Simulation summary

A Br-on-S substitution (BrS) in wurtzite zinc sulfide in P63mc, #186 (biaxial ε_∥ = -0.5% on (0001), 25% Br) was studied in hybrid DFT (HSE06) (remark: doubtful), where its net spin moment of the cell equals 0.125 μB and its largest spin moment on one atom equals 0.032 μB.

NiTaB2 in Pnma, #62 was studied in DFT (PBEsol), where its formation energy equals -0.69 eV per atom.

A neutral I-site vacancy (VI) in a sheet of BaBrI (36-atom simulation cell) was studied in DFT (PBEsol), where its net spin moment of the cell equals 1 μB and its largest spin moment on one atom equals 0.025 μB.

Within DFT (PBEsol), a neutral Y-site vacancy (VY) in W4TaY in F-43m, #216 (pure-element reservoirs, 24-atom supercell) is found to have a formation energy of 5.48 eV.

Within DFT (PBE), an In-on-Ge substitution (InGe) (site 2 of 2) in GeSi5 in P3m1, #156 (substitution level 1/6) is found to have a lattice constant a of 3.887 Å, a lattice constant c of 19.41 Å, a mean distance from the doped site to its 4 nearest neighbours of 2.549 Å and a change in volume per atom of 1.291 %.

Within DFT (PBEsol), a (100) slab of diiron arsenide (Fe2As) in P4/nmm, #129 (film 7.1 angstroms in thickness) is found to have a surface energy of 1.76 J/m².

Sn3MgO4 in Pmm2, #25 was studied in DFT (LDA) (remark: doubtful: it includes the strain energy of another functional's geometry), where its formation energy equals -1.77 eV per atom.

Within DFT (PBE), a WCoP(010) slab in Pnma, #62 (film 5.6 angstroms in thickness) is found to have a mean distance to the nearest neighbour of 2.283 Å, a distance between the film's outermost nuclei of 4.218 Å and a shortest distance between two atoms of 2.203 Å.